Computed values

* BiZr2O2(102) slab [I4/mmm, tetragonal]: DFT-r2SCAN work function 3.6 eV
* Na8Tl7Ni8GeF48 [C2]: DFT-HSE06 (remark: the magnetic order is undecided) magnetization M 0.1 μ_B/atom
* La2O2(SO4) [C2/c, monoclinic]: DFT-HSE06 calculated bandgap energy 6.9 eV [lab value: band gap = 5.3 eV (monoclinic)]
* Au2WO4 [P-1]: DFT-HSE06 calculated minimum direct band gap 1.96 eV, calculated band gap with SOC 1.74 eV
* MgHg4Te5 [I-4, tetragonal]: r2SCAN+rVV10 average volume per atom 34 Å³ per atom
* NiTe [R-3m]: r2SCAN+rVV10 density ρ 7.35 g/cc, formation energy with respect to competing phases 23 meV atom⁻¹, E_coh 3.86 eV atom⁻¹, electronic DOS g(E_F) 0.68 per eV per atom [lab value: NiTe (NiAs type, P63/mmc): density = 8.5 g/cm³ (X-ray density, X-ray powder diffraction); NiTe (P63/mmc): cohesive energy = 660 kJ/mol (heats of formation)]
* ErNi4In [F-43m, cubic]: DFT-r2SCAN (remark: 4f moments left out) magnetization M 0.0 μ_B/atom
* Lu2Cu2Ag [P4/mbm, tetragonal]: DFT-r2SCAN average volume per atom 19 Å³ per atom
* Ag2SnTe2S [Cmc21, orthorhombic]: r2SCAN+rVV10 density ρ 5.82 g/cc, formation energy with respect to competing phases 72 meV atom⁻¹, E_coh 3.14 eV atom⁻¹
* Zr4CuN2(023) slab [Cmcm, orthorhombic]: DFT-r2SCAN surface energy per unit area 2.0 J/m^2
* ZnGaON [Pca21]: DFT-r2SCAN density ρ 5.91 g/cc, formation energy with respect to competing phases 10 meV atom⁻¹, E_coh 4.13 eV atom⁻¹
* CdBe2Se3 [Fdd2, orthorhombic]: derived from a search for surface states (r2SCAN) (remark: may differ on a face or cut of like energy) surface-to-bulk band gap ratio (semilocal DFT) 96 %
* Sc3Ni2Al4 [P-6, hexagonal]: DFT-r2SCAN density ρ 4.01 g/cc, formation energy with respect to competing phases 12 meV atom⁻¹, E_coh 4.60 eV atom⁻¹, electronic DOS g(E_F) 0.30 per eV per atom
* Tl2BeSiTe4 [I-42m, tetragonal]: DFT-r2SCAN average volume per atom 30 Å³ per atom
* Cu4TeSe5 [Pmmn, orthorhombic]: DFT-HSE06 calculated bandgap energy 0.0 eV
* CsCl-type HfOs: DFT-r2SCAN density ρ 17.93 g/cc, E_coh 8.01 eV atom⁻¹, electronic DOS g(E_F) 0.131 per eV per atom